Within MACE-MPA-0 (machine-learned potential), a Ge-for-Bi substitution (Ge_Bi) (next to 1 Bi and 3 Pd) in PtPd3Bi8 [R-3] (on 1 of 16 sublattice sites) is found to have an energy of substitution of 0.4 eV. Within r2SCAN+SOC, a P-for-S substitution (P_S) in Y8CTe3S3 [R-3m] (on 1 of 6 sublattice sites) (remark: doubtful: it includes the strain energy of another functional's geometry) is found to have an energy of substitution of 0.7 eV. A N-for-S substitution (N_S) in 1T-niobium disulfide [P-3m1] (on 1 of 18 sublattice sites) was studied in SevenNet-l3i5 (machine-learned potential) (remark: doubtful: it includes the strain energy of another functional's geometry), where its energy of substitution equals 1.0 eV. Cl substituting for Se (site 3 of 6) in In5Ga3Te2Se6 [P1] (1 in 12) was studied in r2SCAN+D4, where its energy of substitution equals 0.7 eV. A Ni-for-Co substitution (Ni_Co) in CoPtF6 [R-3] (on 1 of 4 sublattice sites) was studied in SCAN+rVV10 (remark: doubtful: it includes the strain energy of another functional's geometry), where its energy of substitution equals -0.1 eV. Within HSE06, a Pb-for-In substitution (Pb_In) (site 1 of 2) in InGaPAs [P2] (on 1 of 6 sublattice sites) (remark: doubtful: it includes the strain energy of another functional's geometry) is found to have an energy of substitution of 1.8 eV. A Tl-for-In substitution (Tl_In) (10-fold site) in Sr3In11 [C2/m] (on 1 of 22 sublattice sites) was studied in PBEsol, where its energy of substitution equals 0.1 eV. An Al-for-As substitution (Al_As) in Pd5CuAs [P4/mmm] (on 1 of 4 sublattice sites) was studied in r2SCAN, where its energy of substitution equals -0.5 eV. Within r2SCAN+rVV10, a Se-for-P substitution (Se_P) (next to 1 Al and 3 In) in InAl3P2As2 [P3m1] (on 1 of 18 sublattice sites) is found to have an energy of substitution of 0.6 eV. Within PBEsol, an Al-for-Si substitution (Al_Si) in Ti6GaSi [P-6m2] (on 1 of 6 sublattice sites) is found to have an energy of substitution of 0.9 eV. Within AM05, a Fe-for-Co substitution (Fe_Co) (next to 5 Si and 3 V) in VCo2Si3 [R3m] (on 1 of 8 sublattice sites) (remark: doubtful: it includes the strain energy of another functional's geometry) is found to have an energy of substitution of 0.4 eV. Within r2SCAN+SOC, an Au-for-Cu substitution (Au_Cu) in Ti3Co2Cu3 [P-62m] (on 1 of 9 sublattice sites) (remark: doubtful: it includes the strain energy of another functional's geometry) is found to have an energy of substitution of -0.8 eV. Within PBEsol, a Ga-for-Hg substitution (Ga_Hg) (site 3 of 3) in CdHg3ZnS5 [Cm] (on 1 of 9 sublattice sites) (remark: doubtful) is found to have an energy of substitution of -0.7 eV. Na substituting for Pb (site 1 of 2) in Pb3O4 [Pbam] (1 in 12) was studied in LDA (remark: doubtful: it includes the strain energy of another functional's geometry), where its energy of substitution equals 2.4 eV. Within PBEsol, a Re-for-Pb substitution (Re_Pb) in beta-lead(II) oxide (on 1 of 16 sublattice sites) (remark: doubtful: it includes the strain energy of another functional's geometry) is found to have an energy of substitution of 2.5 eV. A Ge-for-vanadium substitution (Ge_V) in D022 vanadium trialuminide [I4/mmm] (on 1 of 9 sublattice sites) was studied in PET-OMat-S (machine-learned potential), where its energy of substitution equals 2.5 eV. Within vdW-DF2, a Pd-for-Au substitution (Pd_Au) in NaAuGe [Imm2] (on 1 of 8 sublattice sites) (remark: doubtful: it includes the strain energy of another functional's geometry) is found to have an energy of substitution of 0.1 eV. A N-for-O substitution (N_O) (next to 2 Mo) in molybdenum trioxide [Pnna] (on 1 of 24 sublattice sites) was studied in LDA (remark: doubtful: it includes the strain energy of another functional's geometry), where its energy of substitution equals 4.7 eV. Within r2SCAN+rVV10, a Pt-for-Pd substitution (Pt_Pd) (site 2 of 3) in Ba2Pd4SnSb3 [C222] (on 1 of 12 sublattice sites) is found to have an energy of substitution of 0.0 eV. Within PET-MAD-S 1.6 (machine-learned potential), Br substituting for Te (site 1 of 2) in La8GeP3Te4 [R-3m] (1 in 8) is found to have an energy of substitution of -0.1 eV. Within HSE06, a Si-for-As substitution (Si_As) (site 2 of 2) in In4As3Sb [I-42m] (on 1 of 12 sublattice sites) (remark: doubtful: it includes the strain energy of another functional's geometry) is found to have an energy of substitution of 1.9 eV. Within PBEsol, an Au-for-Zn substitution (Au_Zn) (site 2 of 2) in Rh3Zn [R-3m] (on 1 of 9 sublattice sites) is found to have an energy of substitution of 1.2 eV. Within SevenNet-l3i5 (machine-learned potential), a Sn-for-Si substitution (Sn_Si) (10-fold site) in Ce5Si3 [I4/mcm] (on 1 of 12 sublattice sites) is found to have an energy of substitution of 0.1 eV. S substituting for O in Nb2O2F3 [C2/c] (1 in 8) was studied in SOGGA (remark: doubtful: it includes the strain energy of another functional's geometry), where its energy of substitution equals 3.5 eV.